Simulation summary

- MgBeSiO4 (#63): r2SCAN meta-GGA ρ 3.31 g/cm^3, energy above the convex hull of competing phases 78 meV/atom, cohesive energy per atom 6.03 eV atom⁻¹
- Cd2Te3I2Br2 (#11): r²SCAN+D4 ρ 5.51 g/cm^3, energy above the convex hull of competing phases 42 meV/atom
- Y2SnTe7 (Cmmm): optB86b-vdW ρ 6.42 g/cm^3, total DOS at the Fermi energy 0.327 per eV per atom
- Bi2Co3O9 (#197): r2SCAN meta-GGA ρ 7.58 g/cm^3, energy above the convex hull of competing phases 29 meV/atom, cohesive energy per atom 4.32 eV atom⁻¹